DFT results

ordered AgZnInSe₁.₅S₁.₅ [P1, no. 1] was studied in SevenNet-0+D3(BJ) (machine-learned potential), where its formation energy equals -0.5 eV/atom.